formula & symmetry & system & functional & remark & specific surface energy [J/m2] \\
\hline
LiAgF$_{2}$(110) & I$\bar{4}$2d, no. 122 & film 3.7 angstroms in thickness & PBE & - & 0.2 \\
MgSn$_{2}$O$_{3}$(010) & P2$_{1}$/m, no. 11 & film 8.0 angstroms in thickness & PET-OMAD-S (machine-learned potential) & - & 0.6 \\
Ca$_{2}$Cl$_{3}$Br(11$\bar{2}$0) & P$\bar{6}$m2, no. 187 & film 7.1 angstroms in thickness & PBEsol & - & 0.1 \\
C14 ScMn$_{2}$(10$\bar{1}$0) & - & film 4.2 angstroms in thickness & r2SCAN & doubtful: it includes the strain energy of another functional's geometry & 2.1 \\